Calculated properties

crystal	case	functional	remark	result
elementary step CH3CH2I* → CH3CHI* + H* on Br-covered Mo(110) with 5.3 preadsorbed Br atoms per nm²	simulation cell of 1.12 nm² in the surface plane	RPBE//rev-vdW-DF2	the layer rearranges into a higher form than its reference, and a lower one may exist; the path may rise further; only an estimate, as no saddle converged; further bonds break past the saddle; the reactant is unbound in this method, so this means little; the top lies below the separated reactants or products	activation barrier relative to the adsorbed reactant 0.36 eV
Rh–acac bond scission in Rh(acac)(CO)2* yielding Rh(CO)2* + acac* on Rh(111) precovered by 15.9 Zn per nm²	1.57 nm² cell, acac: acetylacetonate	RPBE//rev-vdW-DF2	the saddle is mainly another motion than the bond's breaking; the reactant is unbound in this method, so this means little	activation barrier relative to the adsorbed reactant 0.60 eV
HI* → H* + I* on C2H5-precovered Ru(0001) (5.9 C2H5/nm²)	simulation cell of 1.02 nm² in the surface plane	rev-vdW-DF2	this method missed its lab check on clean surfaces' barriers; the barrier may be too low, as DFT didn't follow the whole path	activation barrier relative to the adsorbed reactant 0.05 eV; reverse activation barrier from the separately adsorbed products 2.16 eV; transition-state level on the energy profile, with the gas-phase reactant as zero -0.21 eV
fragmentation of surface-bound Al(N(CH3)2)Cl2 into AlCl2 and N(CH3)2 adsorbates on the aluminum-terminated (100) facet of NiAl	-	RPBE//rev-vdW-DF2	-	activation barrier relative to the adsorbed reactant 0.78 eV; transition-state level on the energy profile, with the gas-phase reactant as zero -1.08 eV